{"formula": "Fe2Rb2S4U", "sg": "C2/m", "xc": "r2SCAN meta-GGA", "magnetization [T]": 0.22, "Fermi-level spin polarization [%]": -100}
{"formula": "Br3ClPb2", "sg": "C2/m", "xc": "r2SCAN+rVV10", "volume [Å³/atom]": 33}
{"formula": "MnSe3Ti", "sg": "P21/m", "xc": "r2SCAN+rVV10", "formation energy [eV per atom]": -1.1}
{"formula": "Ag2AlLa8", "sg": "C2/m", "xc": "r2SCAN meta-GGA", "G-modulus [GPa]": 16.3, "Young modulus [GPa]": 42.8, "Poisson ratio": 0.31, "density [g/cc]": 6.36, "bulk modulus [GPa]": 37.7, "Ranganathan–Ostoja-Starzewski anisotropy index": 0.68}
{"formula": "BaMgO5Y2", "sg": "Immm", "xc": "r2SCAN meta-GGA", "average QTAIM charge of Ba [e]": 1.54, "average QTAIM charge of Y [e]": 2.17, "average QTAIM charge of Mg [e]": 1.74, "average QTAIM charge of O [e]": -1.52}
{"formula": "Pd2Sn3Sr", "sg": "C2/m", "xc": "r2SCAN meta-GGA", "partial DOS of Sr 4d states at EF per eV and Sr atom": 0.30, "partial DOS of Pd 4d states at EF per eV and Pd atom": 0.18, "partial DOS of Sn 5s states at EF per eV and Sn atom": 0.068, "partial DOS of Sn 5p states at EF per eV and Sn atom": 0.32}
{"formula": "γ-TiAl", "sg": "P4/mmm", "xc": "r2SCAN meta-GGA", "interband contribution to ε2 at 0.5 eV": 75, "interband contribution to ε2 at 0.75 eV": 32, "interband contribution to ε2 at 1 eV": 21, "interband contribution to ε2 at 1.25 eV": 19, "interband contribution to ε2 at 1.5 eV": 19, "interband contribution to ε2 at 2 eV": 17}
{"formula": "Np(SeO3)2", "sg": "P21/c", "xc": "r2SCAN meta-GGA", "net magnetization [μB/atom]": 0.3}
{"formula": "O7Tl3W", "sg": "Cmcm", "xc": "r2SCAN meta-GGA", "Fermi-level DOS including spin-orbit effects [per eV per atom]": 0.09}
{"formula": "CsNaMoS4", "sg": "P21/m", "xc": "r2SCAN+rVV10", "5p orbital population per Cs atom (occupied states)": 6.0, "Cs 5p-band center vs. VBM (occupied states) [eV]": -7.40, "4d orbital population per Mo atom (occupied states)": 4.9, "3p orbital population per S atom (occupied states)": 4.6, "S 3p-band center vs. VBM (occupied states) [eV]": -1.81}
{"formula": "CuHf5Sb3", "sg": "P63/mcm", "xc": "r2SCAN meta-GGA", "5d orbital population per Hf atom (occupied states)": 3.3, "hafnium 5d band centre (filled states only, Fermi level at zero) [eV]": -2.35, "3d orbital population per Cu atom (occupied states)": 9.6, "copper 3d band centre (filled states only, Fermi level at zero) [eV]": -3.57, "5s orbital population per Sb atom (occupied states)": 1.4, "antimony 5s band centre (filled states only, Fermi level at zero) [eV]": -10.70}
{"formula": "LiRu5V4", "sg": "P4/mmm", "xc": "r2SCAN meta-GGA", "optical dielectric constant (real part, 633 nm)": 9.5, "ε2 at 633 nm": 44}
{"formula": "KLiSe2", "sg": "I-42d", "xc": "r2SCAN+rVV10", "reflectivity for light of wavelength 450 nm [%]": 11, "reflectivity for light of wavelength 550 nm [%]": 8, "reflectivity for light of wavelength 633 nm [%]": 53, "reflectivity for light of wavelength 650 nm [%]": 56}
{"formula": "Au3Pt5", "sg": "Pmmm", "xc": "r2SCAN meta-GGA", "average QTAIM charge of Pt [e]": -0.03, "average QTAIM charge of Au [e]": 0.06}
{"formula": "Ge2IrSm", "sg": "Immm", "xc": "r2SCAN meta-GGA", "average interband ε₂ between 800 and 2500 nm": 25}
{"formula": "Ru2ZrIn", "sg": "P4/mmm", "xc": "r2SCAN meta-GGA", "plasma energy [eV]": 4.63, "r.m.s. Fermi speed [×10⁵ m/s]": 5.02, "resistivity–mean free path product (ρλ) [×10⁻¹⁶ Ω m²]": 12.2, "minimum unscreened plasma frequency [eV]": 4.13, "maximum plasma frequency [eV]": 5.50, "ρ × λ (best axis) [×10⁻¹⁶ Ω m²]": 9.37}
{"formula": "Co5Fe3", "sg": "Cmmm", "xc": "r2SCAN meta-GGA", "average Bader volume of Fe [Å³]": 10.8, "average Bader volume of Co [Å³]": 11.6}
{"formula": "IrPd3Y4", "sg": "P4/mmm", "xc": "r2SCAN meta-GGA", "C11 [GPa]": 148, "C12 [GPa]": 90.0, "C13 [GPa]": 77.1, "C33 [GPa]": 162, "C44 [GPa]": 35.8, "C66 [GPa]": 34.0}
{"formula": "LaMg2Ag4", "sg": "I4/mmm", "xc": "r2SCAN meta-GGA", "partial DOS of La 5d states at EF per eV and La atom": 1.43, "partial DOS of La 4f states at EF per eV and La atom": 0.16, "partial DOS of Ag 4d states at EF per eV and Ag atom": 0.039}
{"formula": "Ag2F4Na", "sg": "I41/amd", "xc": "r2SCAN meta-GGA", "reflectivity for light of wavelength 450 nm [%]": 10, "reflectivity for light of wavelength 550 nm [%]": 7, "reflectivity for light of wavelength 633 nm [%]": 6, "reflectivity for light of wavelength 650 nm [%]": 6}
{"formula": "C13H14O2", "sg": "P21", "xc": "HSE06 hybrid DFT", "calculated band gap Eg [eV]": 3.7}
{"formula": "Cl4ErNa", "sg": "P2/c", "xc": "r2SCAN+rVV10", "dNN(Er–Cl) [Å]": 2.52, "dNN(Na–Cl) [Å]": 2.72}
{"formula": "CuInMnNi", "sg": "F-43m", "xc": "r2SCAN meta-GGA", "calculated band gap Eg [eV]": 0.0}
{"formula": "IrRh2", "sg": "Immm", "xc": "r2SCAN meta-GGA", "Fermi-level DOS including spin-orbit effects [per eV per atom]": 1.03, "cohesive energy including spin-orbit coupling [eV per atom]": 5.67}